PET-MAD-S 1.6 (machine-learned potential) predicts that Ca2NiPdO6 (R-3) (ordered, space group R-3, 0% unlike pairs) has a mean atomic volume of 11.9 Å3/atom.

HSE06 predicts that Sr2Mg2SiGa (P2_1/m) (remark: doubtful: it includes the strain energy of another functional's geometry) has a formation energy per atom of -0.38 eV atom⁻¹.

HSE12s gives Ta3NbSn2Se12 (P1) a theoretical band gap of 1.02 eV.

mTASK gives cadmium sulfide (CdS) (R3m) a theoretical band gap of 2.98 eV. When CdS (phase not stated) is measured, the band gap is 2.42 eV (direct, bulk).

PET-OMat-S (machine-learned potential) predicts that B7As3Sb4 (R3) (-2.4% biaxial strain in the (0001) plane) has a strain energy of 17.21 meV/atom and a mean in-plane stress σ_∥ (positive = tensile) of -7.352 GPa.

HSE06 gives Mn2CoCd (F-43m) (remark: not the ground state) a maximum local spin moment of 4.170 μ_B.

r²SCAN predicts that Mg2AuInS4 (I-42m) has a mean atomic volume of 23.3 Å3/atom.

LDA gives Ba2AgLiTe2F2 (P-4m2) a mean atomic volume of 23.1 Å3/atom.

HSE06 predicts that Sc2HfZr3Zn6 (I4mm) (+2% (001) biaxial strain) has a DOS near E_F (about ±0.4 eV) of 0.504 states/eV per atom.

PBEsol gives GeSn3TeSe3 (Amm2) a mean atomic volume of 26.4 Å3/atom.

r²SCAN predicts that ZrAuIn (P-42m) has a formation energy per atom of -0.37 eV atom⁻¹.

PBEsol predicts that Ir2HgGa (P4_2/mmc) has a DOS near E_F (about ±0.4 eV) of 0.486 states/eV per atom.

vdW-DF2 gives SnCd2STe2 (Imm2) (remark: doubtful: it includes the strain energy of another functional's geometry) a formation energy per atom of -0.29 eV atom⁻¹.

r²SCAN predicts that iron digermanide (FeGe2) (P4_2/mnm) (remark: doubtful: the gap is so narrow that the bands may be inverted) has a hole conductivity effective mass (directional harmonic mean) of 0.220 m₀.

sX-LDA gives oxygen (O) (P4_2/mnm) an imaginary part of the refractive index at 589 nm of 0.000 and an imaginary part of the refractive index at 193 nm of 0.000.

r²SCAN gives Ag3SnF7 (R3m) a conduction-band effective mass of 0.47 m₀.

HSE06 predicts that LuScGe2O7 (C2) (remark: doubtful: it includes the strain energy of another functional's geometry) has a formation energy per atom of -2.74 eV atom⁻¹.

HSE06 gives Ga2CS (I-42d) a formation energy per atom of -0.24 eV atom⁻¹.

SevenNet-0 (machine-learned potential) gives Mo2ReS4Se2 (P3m1) (remark: doubtful: it includes the strain energy of another functional's geometry) a formation energy per atom of -0.63 eV atom⁻¹.

r²SCAN gives Ba3Nb2TiO9 (P-3m1) (P = 20 GPa) a mean atomic volume of 12.3 Å3/atom.

r²SCAN predicts that Nb4Au (Fmmm) (uniaxially strained by +2.4% along [001]) has a DOS near E_F (about ±0.2 eV) of 0.841 states/eV per atom, a strain energy of 4.279 meV/atom and a uniaxial stress σ (positive in tension) of 3.976 GPa.

MS1 predicts that BeSc2SiN4 (I-42m) has a mean atomic volume of 11.5 Å3/atom.

HSE06+D3(BJ) predicts that TaMo2S5Te (P3m1) has a theoretical band gap of 0.00 eV.

LDA gives FePt3 (I4/mmm) (-0.75% (001) biaxial strain) a DOS near E_F (about ±0.2 eV) of 1.180 states/eV per atom, an average v_F of 2.856 10⁵ m/s, a spin polarization ratio near the Fermi energy of -11.04 %, a maximum local spin moment of 2.972 μ_B, a MAE per atom (> 0 for easy axis) of -0.216 meV/atom and a MAE density (easy axis if positive) of -2.491 MJ/m³. Experimentally, FePt3 (chemically disordered, Fm-3m) has a magnetic anisotropy constant of 0.006 MJ/m³ (film, uniaxial Ku, disordered by ion irradiation). Experimentally, unstrained FePt3 (Pm-3m) has an ordered moment of 3.3 μB (for Fe).

r²SCAN+SOC predicts that Ba3HfZr2Sb6 (C2/m) has a DOS near E_F (about ±0.4 eV) of 0.232 states/eV per atom.

LAK predicts that K2TaBr6 (Fm-3m) (remark: doubtful: it includes the strain energy of another functional's geometry) has a formation energy per atom of -1.60 eV atom⁻¹.

LDA gives CAl4I6O (R3m) a theoretical band gap of 1.50 eV.

rev-vdW-DF2 predicts that In2TeSe (P-6m2) (P-6m2 order with 0% unlike pairs) has an E − E(P-6m2 order, 33% unlike pairs) of 0.767 meV/atom.

r²SCAN predicts that PbScAuSe3 (P21/m) has a crystallographic density D_x of 7.853 g/cm3, a nearest-neighbor distance averaged over all atoms of 2.720 Å, an a of 7.840 Å, a b-axis lattice constant of 3.995 Å, a c lattice constant of 9.705 Å and a conventional unit-cell parameter β of 107.4 °.

PBEsol+DMFT gives IrNi7 (Fm-3m) (uniaxially strained by +3% along [001]) a theoretical band gap of 0.00 eV.

WC gives Ni4Cd3Al (I4/mmm) (constrained to the Pd4Cd3Al lattice) a theoretical band gap of 0.00 eV.

HSE06+D3(BJ) predicts that C12H16Cl2AuN4O2 (P-1) (+0.8% (001) biaxial strain) (remark: doubtful: the average over energy may be far from the value at the Fermi level itself, and can even change the other way) has a DOS near E_F (about ±0.4 eV) of 0.066 states/eV per atom.